Calculated properties

crystal  case  theory  remark  result
reduced-density amorphous InGaZnO4 (ρ = 4.75 g cm⁻³)  nearest metal to an H on metal at an O vacancy holding one H (charge -1; with two electrons trapped on metals)  r²SCAN  such values missed their lab check, which had only other elements; a learned potential made the glass; some sites may ionize in a larger cell; some sites aren't minima in HSE06; most sites are probably less stable than at charge +1  mean magnitude of the ¹¹⁵In quadrupolar coupling constant C_Q over 4 sites where that atom is In 240 MHz; ¹¹⁵In C_Q magnitude (min. of 4 In sites) 86 MHz; ¹¹⁵In C_Q magnitude (max. of 4 In sites) 418 MHz; standard deviation (1σ) of the magnitude of the ¹¹⁵In quadrupolar coupling constant C_Q over 4 In sites 156 MHz
amorphous indium gallium zinc oxide with an atomic ratio of In:Ga:Zn = 4:2:3  metal atom (of those within 4 Å) whose 1s level changes most at interstitial H (charge +1)  HSE06 on r2SCAN geometries  such values missed their lab check, which had only other elements; a learned potential made the glass; some sites aren't minima in HSE06; some sites include a lasting rearrangement of the glass  mean magnitude of the ¹¹⁵In quadrupolar coupling constant C_Q over 9 sites where that atom is In 211 MHz; ¹¹⁵In C_Q magnitude (min. of 9 In sites) 42 MHz; ¹¹⁵In C_Q magnitude (max. of 9 In sites) 366 MHz; standard deviation (1σ) of the magnitude of the ¹¹⁵In quadrupolar coupling constant C_Q over 9 In sites 94 MHz; average magnitude of C_Q = e²qQ/h for ¹¹⁵In over the 5 sites with In–O coordination number 5 219 MHz; average magnitude of C_Q = e²qQ/h for ¹¹⁵In over the 3 sites with In–O coordination number 6 204 MHz